CuMgAuGeTe4 (I-4, No. 82) was studied in HSE06+D3, where its computed band gap equals 0.8 eV.

Within hybrid DFT (HSE06), MgMo2N2S2 (P-3m1, No. 164) is found to have a computed band gap of 1.4 eV.

SrPd2Au4 (I4/mmm, No. 139) was studied in DFT (r2SCAN), where its ratio of the second-greatest to the greatest of the three principal plasma energies equals 1, its share of sunlight that a flat surface absorbs equals 41 % and its redness a* less yellowness b* equals 0.0.

Within r2SCAN+U+rVV10, Cu(BF4)F (P-1, No. 2) is found to have a net moment of 0.0 μB per atom.

Be3TiO5 (P21, No. 4) was studied in DFT (r2SCAN), where its net moment equals 0.0 μB per atom.

BaIn2Se4 (Fddd, No. 70) was studied in HSEsol, of the electrons alone, at long wavelengths, where its birefringence equals 0.283 and its refractive index equals 2.383.

Within r2SCAN+rVV10, ZrTiNb3In (P4mm, No. 99) is found to have a computed band gap of 0.0 eV.

MgZr4N6 (C2/m, No. 12) (temperature: 300) was studied in Boltzmann equation in PBEsol, where its mean lattice thermal conductivity at 300 K by the Boltzmann equation in PBEsol equals 6.06 W/(m K), its lattice thermal conductivity in its worst direction at 300 K by the Boltzmann equation in PBEsol equals 4.18 W/(m K), its ratio of the best direction's lattice thermal conductivity to the worst's at 300 K by the Boltzmann equation in PBEsol equals 1.78, its mean width of the phonons, as a share of their frequency, at 300 K by the Boltzmann equation in PBEsol equals 2.74 % and its share of the lattice thermal conductivity that is tunnelling between modes at 300 K by the Boltzmann equation in PBEsol equals 8.67 %.

Within r2SCAN+rVV10, Cu11CoIn4S16 (P-4m2, No. 115) is found to have a largest atomic moment of 2.08 μB, a magnetisation of 0.05 T, a size of the spin polarisation at Fermi level of 1 % and a lead of parallel spins over the best other order of 21 meV per magnetic atom.

the (0001) ZnGaBO4 surface (R3, No. 146) was studied in DFT (r2SCAN), where its surface energy equals 1.2 J/m².

GaAsO4 (I41md, No. 109) (temperature: 300) was studied in Boltzmann equation in the hybrid HSE06, where its mean lattice thermal conductivity at 300 K by the Boltzmann equation in HSE06 equals 13.63 W/(m K), its lattice thermal conductivity in HSE06 at 300 K in the worst direction equals 10.9 W/(m K), its ratio of the best direction's lattice thermal conductivity to the worst's at 300 K by the Boltzmann equation in HSE06 equals 1.74, its mean width of the phonons, as a share of their frequency, at 300 K by the Boltzmann equation in HSE06 equals 1.67 % and its share of the lattice thermal conductivity that is tunnelling between modes at 300 K by the Boltzmann equation in HSE06 equals 4.64 %.

Within phonons at Γ and the response to a field (r2SCAN+rVV10), Rb2PtSe2 (Immm) (temperature: 600, bands: hse06, carriers: electrons, doping: 19) is found to have a static permittivity, as AMSET was given it of 8.2 and a polar phonon's effective energy of 14 meV.

GaAlN2 (R3m) was studied in DFT (r2SCAN), where its bulk modulus equals 204 GPa.

LiTlS (P4/nmm, No. 129) was studied in DFT-PBEsol, where its shear modulus equals 10 GPa and its Young's modulus equals 27 GPa.

Within phonons at Γ and the response to a field (r2SCAN), SnSe2 (I-42d) (temperature: 900, bands: hse06, carriers: holes, doping: 19) is found to have a static permittivity, as AMSET was given it of 9.9 and a polar phonon's effective energy of 15 meV.

BaSi2 (P63/mmc, No. 194) was studied in DFT (r2SCAN), where its density equals 4.24 g/cm³, its cohesive energy equals 4.22 eV/atom and its states at Fermi level equals 0.264 per eV per atom. Experimentally, BaSi2 (orthorhombic BaSi2 type, Pnma) has a density of 3.54 g/cm³.